Computed values

- the reaction RhF6* → RhF5* + F* on Si-terminated MnP-type RhSi(011) (axes b < a < c) precovered with 12.6 Si per nm², 1.58 nm² cell: rev-vdW-DF2 (remark: this method missed its lab check on clean surfaces' barriers; the surface itself rearranges; the layer rearranges into a higher form than its reference, and a lower one may exist; the search may have missed a lower arrangement of the layer; no saddle was found on the path; further bonds break past the saddle) energy of the proposed path's top relative to the gas-phase reactant -7.79 eV
- fragmentation of surface-bound Al(C2H5)3 into Al(C2H5)2 and C2H5 adsorbates on Al-terminated Al3Ti(110) after preadsorption of 10.0 × 10¹⁴ Cl atoms/cm², 1.4 nm² cell: RPBE//rev-vdW-DF2 (remark: the layer has a lower arrangement that the search missed; the surface itself rearranges; may include a further rebuilding of the surface; no saddle was found on the path) energy of the proposed path's top relative to the gas-phase reactant 0.91 eV
- splitting of surface-bound TiBr4 into surface-bound TiBr3 and one bromine adatom on the Si termination of C54-TiSi2(111) precovered with N(CH3)2 at an areal density of 3.7 nm⁻², 1.36 nm² cell: optB88-vdW//rev-vdW-DF2 (remark: the same calculation in rev-vdW-DF2 missed its lab check on clean surfaces' barriers; the surface itself rearranges; the layer rearranges into a higher form than its reference, and a lower one may exist; the barrier may be far too high, as the top wasn't joined to the reactant; no saddle, as the path falls straight to the products) energy of the proposed path's top relative to the gas-phase reactant 0.35 eV
- Si2Cl6(a) → SiCl2SiCl3(a) + Cl(a) on Si-terminated TaSi2(10-12) predosed to a coverage of 15.7 F atoms/nm², 1.53 nm² cell: rev-vdW-DF2 (remark: this method missed its lab check on clean surfaces' barriers; the layer has a lower arrangement that the search missed; the barrier may be far too high, as the path may not begin at the reactant's lowest pose; the surface itself rearranges; counts from the reactant's rearranged layer; the top may be too high, as its layer is in a higher form than the reactant's; the search may have missed a lower arrangement of the layer; may include a further rebuilding of the surface; no saddle was found on the path) energy of the proposed path's top relative to the gas-phase reactant 1.98 eV, energy of the proposed path's top less that on the clean surface, both relative to the gas 2.19 eV
- the reaction Sc(Me-amd)Cp2* → Sc(cyclo[CCHCHCHCH])(Me-amd)(Cp)* + H* on Al/Sc-terminated Al3Sc(111) precovered with 10.3 Sc per nm², 2.03 nm² cell, Me-amd: N,N'-dimethylacetamidinate: optB88-vdW//rev-vdW-DF2 (remark: the same calculation in rev-vdW-DF2 missed its lab check on clean surfaces' barriers; the barrier may be far too high, as the path may not begin at the reactant's lowest pose; the surface itself rearranges; the program warned about an electronic state; the barrier may be far too high, as the top wasn't joined to the reactant; no saddle, as the path falls straight to the products) energy of the proposed path's top relative to the gas-phase reactant -3.85 eV